With DFT (r2SCAN), we obtain for CuLi2As (P63/mmc) a R at λ = 450 nm of 39 %, a R at λ = 550 nm of 33 %, a R at λ = 633 nm of 32 % and a R at λ = 650 nm of 32 %.

Calculations on AgOsLu2 (Fm-3m) with DFT (r2SCAN) yield a R at λ = 450 nm of 46 %, a R at λ = 550 nm of 47 %, a R at λ = 633 nm of 54 % and a R at λ = 650 nm of 57 %.

Calculations on Cu9Mg2Ca (P63/mmc) with DFT (r2SCAN) yield a R at λ = 450 nm of 62 %, a R at λ = 550 nm of 69 %, a R at λ = 633 nm of 77 % and a R at λ = 650 nm of 79 %.

Calculations on WMoCr2 (P4/mmm) with DFT (r2SCAN) yield a R at λ = 450 nm of 59 %, a R at λ = 550 nm of 61 %, a R at λ = 633 nm of 59 % and a R at λ = 650 nm of 58 %.

Calculations on LiHoGe (P-62m) with DFT (r2SCAN) yield a R at λ = 450 nm of 54 %, a R at λ = 550 nm of 48 %, a R at λ = 633 nm of 50 % and a R at λ = 650 nm of 50 %.

Calculations on Y2LaCaSb4 (P2/m) with r2SCAN+rVV10 yield a R at λ = 450 nm of 29 %, a R at λ = 550 nm of 32 %, a R at λ = 633 nm of 31 % and a R at λ = 650 nm of 31 %.

Calculations on GdLaS2 (R-3m) with DFT (r2SCAN) yield a R at λ = 450 nm of 29 %, a R at λ = 550 nm of 42 %, a R at λ = 633 nm of 67 % and a R at λ = 650 nm of 70 %.

Calculations on CuCaSrAs2 (Cmc21) with DFT (r2SCAN) yield a R at λ = 450 nm of 32 %, a R at λ = 550 nm of 23 %, a R at λ = 633 nm of 18 % and a R at λ = 650 nm of 17 %.

With r2SCAN+rVV10, we obtain for NiLa2As (Cmcm) a R at λ = 450 nm of 38 %, a R at λ = 550 nm of 41 %, a R at λ = 633 nm of 41 % and a R at λ = 650 nm of 40 %.

Calculations on RhFeCr (I4mm) with DFT (r2SCAN) yield a R at λ = 450 nm of 59 %, a R at λ = 550 nm of 62 %, a R at λ = 633 nm of 66 % and a R at λ = 650 nm of 67 %.

Calculations on Ga3Pt4LaSr2 (P-4m2) with DFT (r2SCAN) yield a R at λ = 450 nm of 41 %, a R at λ = 550 nm of 51 %, a R at λ = 633 nm of 51 % and a R at λ = 650 nm of 50 %.

With DFT (r2SCAN), we obtain for TiMnRhIr (F-43m) a R at λ = 450 nm of 56 %, a R at λ = 550 nm of 55 %, a R at λ = 633 nm of 51 % and a R at λ = 650 nm of 52 %.

With DFT (r2SCAN), we obtain for Y4Pt2In5 (P2/m) a R at λ = 450 nm of 48 %, a R at λ = 550 nm of 54 %, a R at λ = 633 nm of 56 % and a R at λ = 650 nm of 57 %.

Calculations on Al3Sc3C (Fd-3m) with DFT (r2SCAN) yield a R at λ = 450 nm of 55 %, a R at λ = 550 nm of 53 %, a R at λ = 633 nm of 50 % and a R at λ = 650 nm of 50 %.

With DFT (r2SCAN), we obtain for tetragonal BaNi2As2 (I4/mmm) a R at λ = 450 nm of 30 %, a R at λ = 550 nm of 33 %, a R at λ = 633 nm of 40 % and a R at λ = 650 nm of 42 %.

Calculations on Mg2PtCu (Fm-3m) with DFT (r2SCAN) yield a R at λ = 450 nm of 69 %, a R at λ = 550 nm of 61 %, a R at λ = 633 nm of 74 % and a R at λ = 650 nm of 77 %.

With DFT (r2SCAN), we obtain for Ga4RuY (Pmma) a R at λ = 450 nm of 50 %, a R at λ = 550 nm of 51 %, a R at λ = 633 nm of 52 % and a R at λ = 650 nm of 52 %.

Calculations on ZrTaAl4 (F-43m) with DFT (r2SCAN) yield a R at λ = 450 nm of 55 %, a R at λ = 550 nm of 52 %, a R at λ = 633 nm of 55 % and a R at λ = 650 nm of 53 %.

With DFT (r2SCAN), we obtain for Ag4PdSc5 (P4/mmm) a R at λ = 450 nm of 33 %, a R at λ = 550 nm of 33 %, a R at λ = 633 nm of 46 % and a R at λ = 650 nm of 49 %.

With DFT (r2SCAN), we obtain for ZnCu2NiY (Imm2) a R at λ = 450 nm of 57 %, a R at λ = 550 nm of 61 %, a R at λ = 633 nm of 63 % and a R at λ = 650 nm of 64 %.

Calculations on Pd5Zr (C2/m) with DFT (r2SCAN) yield a R at λ = 450 nm of 57 %, a R at λ = 550 nm of 57 %, a R at λ = 633 nm of 56 % and a R at λ = 650 nm of 56 %.

Calculations on Y2MgAu3Al4 (P-4m2) with DFT (r2SCAN) yield a R at λ = 450 nm of 46 %, a R at λ = 550 nm of 45 %, a R at λ = 633 nm of 45 % and a R at λ = 650 nm of 46 %.

With DFT (r2SCAN), we obtain for SnRh5Ge (P4/mmm) a R at λ = 450 nm of 62 %, a R at λ = 550 nm of 60 %, a R at λ = 633 nm of 61 % and a R at λ = 650 nm of 63 %.

Calculations on Zn4ZrBa (P6/mmm) with DFT (r2SCAN) yield a R at λ = 450 nm of 51 %, a R at λ = 550 nm of 52 %, a R at λ = 633 nm of 53 % and a R at λ = 650 nm of 53 %.